At the r2SCAN level, near-interface Zn_In after H addition in a stack of amorphous Al2O3 on (001)-oriented bixbyite In2O3 (3.9 Å into the bixbyite In2O3 from interface 1) (remark: one site in one model; one charge is only metastable; the same calculation in HSE06 missed its lab check) shows a transition level above valence band of bixbyite In2O3 (+2/0) of -0.28 eV.